r2SCAN run on Cu5ZrSc4 (space group P4/mmm), neutral antisite Zr on the Sc sublattice (Zr_Sc) (site 1 of 2), 40-atom cell, from the pure elements finished: defect formation energy = 0.21 eV